crystal, space group, functional, result
Au3F8, P21/c, r2SCAN+rVV10, heat of formation -1.14 eV per atom
Zr2As2Te, P-3m1, r2SCAN+rVV10, calculated energy gap 0.00 eV